{"compound": "monoclinic Al2NbO8Ta", "space_group": "Cm", "system": "(010) biaxial strain, ε = +1%", "method": "DFT-PBE", "volume [Å³/atom]": 12.2}
{"compound": "rhombohedral AsB3Ga2N4", "space_group": "R3m", "system": "(0001) biaxial strain, ε = +1.2%", "method": "PBE+D3(BJ)", "volume [Å³/atom]": 9.7}
{"compound": "ScPb2NbO6", "space_group": "Amm2", "system": "-2% biaxial strain in the (001) plane", "method": "DFT-PBEsol", "volume [Å³/atom]": 13.4}
{"compound": "hexagonal As4Sn3", "space_group": "P63/m", "method": "PET-OMAD-S (machine-learned potential)", "volume [Å³/atom]": 31.3}